DFT results

r2SCAN+D3(BJ) gives Sn2PtSe4S2 (space group C2/m) an average electron effective mass of 0.36 m_e.
DFT (r2SCAN) gives a neutral Zr self-interstitial (Zr_i) in HfZrTiPd4As4 (space group P1) (33-atom simulation cell, with respect to the elemental phases) a defect formation energy of -1.58 eV.
optB86b-vdW predicts that the BaRh2In (11-20) surface (space group R-3m) (film thickness 11.5 Å) has an electron work function of 3.50 eV.
GAM gives the (100) surface of Sc5Bi (space group Cmmm) (8.9 Å film) a density of states within about 0.2 eV of the Fermi energy of 1.906 states/eV per atom.
DFT (r2SCAN) predicts that a Ge-for-B substitution (GeB) (site 2 of 2) in Al2B3N5 (space group Imm2) (1 of 15 replaced) has a substitution energy of 4.64 eV.
DFT (LDA) gives an Au-for-Nb substitution (AuNb) in lithium niobite (LiNbO2) (1 of 8 replaced) (remark: doubtful: it includes the strain energy of another functional's geometry) a substitution energy of 8.05 eV.
hybrid DFT (HSE06) predicts that ScNi8P2 (space group C2/m) has a calculated band gap of 0.00 eV.
DFT (LDA) predicts that FeB-type TiB has a calculated band gap of 0.00 eV. Experimentally, TiB (Pnma) has a band gap of 0 eV (a metal, no gap).
PET-OMat-S (machine-learned potential) gives CrV2MoN4 (space group P3m1) an average volume per atom of 8.8 A^3/atom.
DFT (r2SCAN) gives a neutral vacant Fr site (VFr) in FrK2NbO4 (space group I-42m) (32-atom supercell) a total spin magnetic moment of the cell of 1 μ_B and a maximum atom-resolved spin moment of 0.087 μ_B.
hybrid DFT (HSE06) gives Hf4Ru3Ir (space group I4/mmm) (remark: doubtful: it includes the strain energy of another functional's geometry) a formation energy per atom of -1.00 eV per atom.
DFT-PBEsol gives a Cr-for-Ru substitution (CrRu) in pyrite-type RuO2 (1 of 8 replaced) a density of states within about 0.4 eV of the Fermi energy of 0.566 states/eV per atom, a spin polarisation in the vicinity of the Fermi level of -2.42 %, a total spin magnetic moment of the cell of 1.704 μ_B and a maximum atom-resolved spin moment of 1.830 μ_B.
r2SCAN+rVV10+SOC gives Ti3Pt2NiGe3 (space group P3m1) a calculated width of the largest electronic gap close to EF of 0.800 eV and a calculated energy gap between occupied and unoccupied states of 0.800 eV.
v2-sregTM predicts that a Tl-for-In substitution (TlIn) in ScPtPdIn (space group F-43m) (1 of 8 replaced) has a density of states within about 0.4 eV of the Fermi energy of 0.491 states/eV per atom.
PET-OMat-S (machine-learned potential) predicts that the Pt4Ni (110) surface (space group I4/m) (film thickness 4.3 Å) has an E_surf of 2.14 J/m^2.
DFT-PBEsol predicts that the ordered Cd0.5Zn0.5Se (100) surface (space group Pmn21) (film thickness 4.1 Å) has an ionization potential of 5.94 eV.
vdW-DF-cx gives the Sc2Te3 (010) surface (space group Immm) (film thickness 14.4 Å) an electron affinity of 4.39 eV.
DFT (r2SCAN) predicts that a neutral vacant O site (VO) (site 3 of 5) in YAgW2O8 (space group C2/m) (24-atom supercell) has a calculated width of the largest electronic gap close to EF of 1.522 eV and a calculated energy gap between occupied and unoccupied states of 1.420 eV.
HSEsol gives the Ca2MgPt2 (100) surface (space group Immm) (film thickness 4.3 Å) (remark: doubtful) a density of states within about 0.2 eV of the Fermi energy of 0.418 states/eV per atom.
HISS gives the YNbSn (100) surface (space group P4/nmm) (film thickness 10.4 Å) (remark: doubtful) a density of states within about 0.2 eV of the Fermi energy of 0.335 states/eV per atom.
DFT (r2SCAN) gives Ti8Ir2AgAu (space group I4/mmm) an average volume per atom of 16.2 A^3/atom.
SevenNet-l3i5 (machine-learned potential) gives neutral N at an interstitial site (N_i) in BaRh6Ge4 (space group P-6m2) (33-atom simulation cell, with respect to the elemental phases) a defect formation energy of 1.30 eV.
MS-PBEl gives Sn substituting for Al (11-fold site) in δ-Al3Ni2 (space group P-3m1) (1 in 18) (remark: doubtful: it includes the strain energy of another functional's geometry) a substitution energy of 0.53 eV.
PET-OMAD-S (machine-learned potential) gives the (010) surface of Y2ScAu (space group Imm2) (12.7 Å film) an E_surf of 0.86 J/m^2.
DFT (r2SCAN) predicts that neutral H at an interstitial site (H_i) in Ca2Rh3Ni (space group R-3m) (24-atom supercell) has a density of states within about 0.4 eV of the Fermi energy of 0.781 states/eV per atom.
hybrid DFT (HSE06) predicts that a Mn-for-Mg substitution (MnMg) in MgY3Zn4 (space group R-3m) (1 of 4 replaced) has a density of states within about 0.4 eV of the Fermi energy of 0.488 states/eV per atom, a spin polarisation in the vicinity of the Fermi level of -0.57 %, a total spin magnetic moment of the cell of 4.433 μ_B and a maximum atom-resolved spin moment of 4.645 μ_B.
BEEF-vdW gives a neutral vacant Cu site (VCu) (site 2 of 2) in CaPd6Cu6 (space group C2/m) (26-atom supercell) a density of states within about 0.4 eV of the Fermi energy of 0.426 states/eV per atom.
SevenNet-l3i5 (machine-learned potential) predicts that a neutral vacant La site (VLa) (site 2 of 2) in cubic La2O3 (space group Ia-3) (40-atom supercell, La-rich conditions) has a defect formation energy of 11.99 eV.
DFT (r2SCAN) predicts that a neutral vacant Sn site (VSn) in ordered Sn0.5Ge1.5SiN4 (space group R-3m) (56-atom supercell) has a mean radial displacement of the defect's first coordination shell (positive outward) of 0.004 Å and a maximum atomic displacement in the host lattice of 0.151 Å.
HSEsol gives the Al4HfZr2C6 (0001) surface (space group R-3m) (film thickness 16.3 Å) an electron work function of 4.62 eV.
DFT (r2SCAN) gives neutral H at an interstitial site (H_i) in Hf3VC2As2 (space group P3m1) (32-atom supercell) a density of states within about 0.4 eV of the Fermi energy of 0.378 states/eV per atom.
PBE0-1/3 gives K2MgSnS4 (space group I-42m) a calculated band gap of 5.03 eV.